When Cu2CdSiO2Te2 (C2, #5) is calculated with r²SCAN, the harmonic average of the effective mass of holes over crystal directions is 0.853 m_0 and the median of the energy distribution of optical transitions is 4.095 eV.